1. NbMo$_{4}$Pt$_{2}$Ru (space group P$\bar{4}$m2, no. 115): HISS near-Fermi-level density of states (DOS, window half-width ≈ 0.2 eV) 0.280 states/eV per atom
2. CoLi$_{7}$ (space group I4/mmm, no. 139): r²SCAN (remark: without LO-TO splitting) maximum zone-center phonon frequency (no LO-TO splitting) 389 cm^-1
3. Cd$_{2}$SbI (space group I$\bar{4}$2d, no. 122): PET-MAD-S 1.6 (machine-learned potential) single-crystal elastic constant C44 9.41 GPa, ω$_{max}$(Γ) of the simulation cell 200.2 cm^-1, ν (Hill average) 0.368, v$_{L}$ (polycrystal) 2.613 km s⁻¹, isotropic aggregate V$_{S}$ 1.193 km s⁻¹, Debye temperature from elastic constants 119.1 K
4. SrAl$_{2}$Zn$_{2}$Ga$_{2}$ (space group R$\bar{3}$m, no. 166), fixed SrMg$_{2}$Zn$_{2}$Ga$_{2}$ cell: PBEsol theoretical E$_{gap}$ 0.00 eV
5. AgCuAl$_{6}$ (space group Fm$\bar{3}$m, no. 225): PBEsol (remark: doubtful) near-Fermi-level density of states (DOS, window half-width ≈ 0.2 eV) 0.412 states/eV per atom
6. Sc$_{3}$NiCu$_{2}$ (space group Cmmm, no. 65), at 8 GPa: r²SCAN longest Ni bond length in the first coordination shell 2.717 Å, relative change in volume ΔV/V$_{0}$ -6.596 %
7. W5Ag (space group Cmmm): EAM (force field) modulus of rigidity (Hill average) 124.2 GPa, E$_{VRH}$ 320.6 GPa, ν (Hill average) 0.290, v$_{L}$ (polycrystal) 4.931 km s⁻¹, isotropic aggregate V$_{S}$ 2.681 km s⁻¹, Debye temperature from elastic constants 350.1 K
8. ZrCu$_{2}$Ga (space group P6$_{3}$/mmc, no. 194), fixed ZrCu$_{2}$Sn cell: MS0 theoretical E$_{gap}$ 0.00 eV
9. Sr2SiO4 (space group P21/m): rigid-ion Morse (force field) (remark: without LO-TO splitting) maximum zone-center phonon frequency (no LO-TO splitting) 882 cm^-1
10. K$_{2}$CdThTe$_{2}$S$_{2}$ (space group P2/m, no. 10): PET-MAD-S 1.6+D3(BJ) (machine-learned potential) modulus of rigidity (Hill average) 19.08 GPa, E$_{VRH}$ 48.25 GPa, ω$_{max}$(Γ) of the simulation cell 280.5 cm^-1, ν (Hill average) 0.264, v$_{L}$ (polycrystal) 3.472 km s⁻¹, isotropic aggregate V$_{S}$ 1.965 km s⁻¹
11. Cd$_{2}$Zn$_{4}$S$_{3}$Se$_{3}$ (space group P3m1, no. 156), biaxial ε$_{∥}$ = +1%, (10$\bar{1}$0) plane: r²SCAN E$_{strain}$ 1.579 meV/atom, avg. in-plane stress (+ = tension) 1.093 GPa
12. O3-NaCoO2 (space group R-3m): PBEsol ω$_{max}$(Γ) of the simulation cell 575.7 cm^-1